First-principles data

TlCu₂O₂ in No. 74, temp. 300 K / r²SCAN / cubic anharmonic force as a percentage of the harmonic force at classical thermal displacements 22 / 4ph percentage of the scattering rate of heat-carrying modes 17 / coherence contribution to lattice thermal conductivity in percent 5